First-principles data

| crystal | symmetry | case | functional | remark | result |
|---|---|---|---|---|---|
| rutile GeO2 | - | N_O-Si_Ge, charge 0, spin 1/2, about C2v symmetry, nucleus: O with 3 Ge at 1.89 to 1.90 Å, 2.51 Å from the atom with the most spin | DD-PBE0 on HSE06 geometries | - | isotropic hyperfine interaction with the oxygen-17 nucleus 5.50 MHz; electron–nuclear dipolar coupling constant T for ¹⁷O (A∥ = A_iso + 2T) -1.12 MHz; CQ(¹⁷O) 7.69 MHz; Voronoi atomic spin population ρ 0.000 electrons |
| monoclinic HfO2 | P21/c | Lu on Hf's site next to interstitial Cu, charge +1, spin 1/2, about C1 symmetry, nucleus: O with 1 Cu at 1.91 Å and 3 Hf at 2.13 to 2.19 Å, 1.91 Å from the atom with the most spin | HSE06 | - | isotropic hyperfine interaction with the oxygen-17 nucleus -33.1 MHz; electron–nuclear dipolar coupling constant T for ¹⁷O (A∥ = A_iso + 2T) -16.7 MHz; CQ(¹⁷O) -3.18 MHz; asymmetry parameter of the electric-field-gradient (EFG) tensor 0.51; Voronoi atomic spin population ρ 0.091 electrons; net s-electron spin within the atom's projector augmented-wave sphere 0.004 electrons |
| MgO (magnesium oxide) | - | point defect Co_Mg, charge -1, spin 1, about Oh symmetry, nucleus: O with 5 Mg at 2.01 to 2.08 Å and 1 Co at 2.21 Å, 2.21 Å from the atom with the most spin, mean of 6 alike | PBEsol on HSE06 geometries | - | isotropic hyperfine interaction with the oxygen-17 nucleus -17.2 MHz; electron–nuclear dipolar coupling constant T for ¹⁷O (A∥ = A_iso + 2T) -3.10 MHz; CQ(¹⁷O) -0.85 MHz; Voronoi atomic spin population ρ 0.025 electrons |
| HfZrO4 | Pc | Ga on Hf's site next to a vacancy of O, polar orthorhombic phase, Hf and Zr in alternate (001) planes, charge +2, spin 1/2, on the O site with 2 Hf and 1 Zr at a mean 2.11 Å, about C1 symmetry, nucleus: O with 1 Hf at 2.07 Å, 2 Zr at 2.07 to 2.19 Å and 1 Ga at 2.37 Å, 2.71 Å from the atom with the most spin | PBEsol on HSE06 geometries | - | isotropic hyperfine interaction with the oxygen-17 nucleus -4.85 MHz; electron–nuclear dipolar coupling constant T for ¹⁷O (A∥ = A_iso + 2T) -7.48 MHz; CQ(¹⁷O) -1.74 MHz; Voronoi atomic spin population ρ 0.046 electrons |
| α-Al2O3 | #167 | Cl_O-Zn_Al, charge +1, spin 1/2, about C1 symmetry, nucleus: O with 4 Al at 1.88 to 2.05 Å, 2.39 Å from the atom with the most spin | PBEsol on HSE06 geometries | - | isotropic hyperfine interaction with the oxygen-17 nucleus -17.5 MHz; electron–nuclear dipolar coupling constant T for ¹⁷O (A∥ = A_iso + 2T) -33.6 MHz; CQ(¹⁷O) -1.61 MHz; Voronoi atomic spin population ρ 0.208 electrons |
| α-quartz SiO2 | #154 | Al_Si-Sn_Si, charge +1, spin 1, about C1 symmetry, nucleus: O with 1 Si at 1.60 Å and 1 Al at 1.67 Å, 2.74 Å from the atom with the most spin | HSE06 | HSE06, which gave the structure, may spread the hole too far | isotropic hyperfine interaction with the oxygen-17 nucleus -2.81 MHz; electron–nuclear dipolar coupling constant T for ¹⁷O (A∥ = A_iso + 2T) -5.58 MHz; CQ(¹⁷O) -3.17 MHz; asymmetry parameter of the electric-field-gradient (EFG) tensor 0.61; Voronoi atomic spin population ρ 0.094 electrons; net s-electron spin within the atom's projector augmented-wave sphere 0.002 electrons |
| β-Ga2O3 | #12 | N_O-Li_i, charge +1, spin 1/2, on the O site with 3 Ga at a mean 1.87 Å, about C1 symmetry, nucleus: O with 3 Ga at 1.81 to 1.94 Å, 2.94 Å from the atom with the most spin | DD-PBE0 on HSE06 geometries | - | isotropic hyperfine interaction with the oxygen-17 nucleus -4.88 MHz; electron–nuclear dipolar coupling constant T for ¹⁷O (A∥ = A_iso + 2T) -4.17 MHz; CQ(¹⁷O) 6.34 MHz; Voronoi atomic spin population ρ 0.023 electrons |
| cubic Y2O3 | - | Hf_Y-Hf_Y, charge -1, spin 1/2, on the Y site with 6 O at a mean 2.28 Å and the Y site with 6 O at a mean 2.28 Å, about C1 symmetry, nucleus: O with 4 Y at 2.23 to 2.27 Å, 4.42 Å from the atom with the most spin | HSE06 | - | isotropic hyperfine interaction with the oxygen-17 nucleus -13.6 MHz; electron–nuclear dipolar coupling constant T for ¹⁷O (A∥ = A_iso + 2T) -3.23 MHz; CQ(¹⁷O) -0.91 MHz; asymmetry parameter of the electric-field-gradient (EFG) tensor 0.70; Voronoi atomic spin population ρ 0.062 electrons; net s-electron spin within the atom's projector augmented-wave sphere 0.002 electrons |
| ZrSiO4 | #141 | V_O-V_O, charge +1, spin 1/2, about C2v symmetry, nucleus: O with 1 Si at 1.63 Å and 2 Zr at 2.05 to 2.29 Å, 5.52 Å from the atom with the most spin, mean of 2 alike | HSE06 | - | isotropic hyperfine interaction with the oxygen-17 nucleus -5.98 MHz; electron–nuclear dipolar coupling constant T for ¹⁷O (A∥ = A_iso + 2T) -0.48 MHz; CQ(¹⁷O) -3.04 MHz; asymmetry parameter of the electric-field-gradient (EFG) tensor 0.69; Voronoi atomic spin population ρ 0.003 electrons; net s-electron spin within the atom's projector augmented-wave sphere 0.001 electrons |
| monoclinic ZrO2 | P21/c | C on O's site next to Ga on Zr's site, charge +2, spin 1/2, on the O site with 3 Zr at a mean 2.09 Å, about C1 symmetry, nucleus: O with 1 C at 1.34 Å and 2 Zr at 2.18 to 2.22 Å, 1.34 Å from the atom with the most spin | PBEsol on HSE06 geometries | - | isotropic hyperfine interaction with the oxygen-17 nucleus -2.68 MHz; electron–nuclear dipolar coupling constant T for ¹⁷O (A∥ = A_iso + 2T) -13.4 MHz; CQ(¹⁷O) -6.44 MHz; Voronoi atomic spin population ρ 0.087 electrons |
| HfSiO4 | I41/amd | Ni on Hf's site, charge 0, spin 1, about C1 symmetry, nucleus: O with 1 Si at 1.61 Å, 1 Ni at 2.04 Å and 1 Hf at 2.21 Å, 2.04 Å from the atom with the most spin | DD-PBE0 on HSE06 geometries | - | isotropic hyperfine interaction with the oxygen-17 nucleus -25.4 MHz; electron–nuclear dipolar coupling constant T for ¹⁷O (A∥ = A_iso + 2T) -3.27 MHz; CQ(¹⁷O) 3.33 MHz; Voronoi atomic spin population ρ 0.028 electrons |
| rutile SnO2 | #136 | F_O-Ga_Sn, charge +1, spin 1/2, about Cs symmetry, nucleus: O with 1 Ga at 2.18 Å and 2 Sn at 2.20 to 2.21 Å, with the most spin | HSE06 | - | isotropic hyperfine interaction with the oxygen-17 nucleus -53.3 MHz; electron–nuclear dipolar coupling constant T for ¹⁷O (A∥ = A_iso + 2T) -132 MHz; CQ(¹⁷O) -13.3 MHz; asymmetry parameter of the electric-field-gradient (EFG) tensor 0.18; Voronoi atomic spin population ρ 0.903 electrons; net s-electron spin within the atom's projector augmented-wave sphere 0.013 electrons |